Computed values

* MoS$_{2}$/CuInP$_{2}$S$_{6}$ heterostructure (monolayer on polar monolayer), 2×2 on 1×1 unit cells, polar layer strained to match, value with its dipole toward MoS$_{2}$ minus value with it pointing away: optB86b-vdW (remark: not checked against measurements) ΔE per unit area -1.57 meV/Å², change in the vacuum electrostatic potential offset V$_{top}$ − V$_{bottom}$ 0.827 V, shift of the MoS$_{2}$ valence band maximum relative to that of the polar layer -0.371 eV, conduction-band offset shift Δ[E$_{c}$(MoS$_{2}$) − E$_{c}$(polar layer)] -0.451 eV, Δ[⟨φ⟩(MoS$_{2}$ atoms) − ⟨φ⟩(polar-layer atoms)] 0.399 V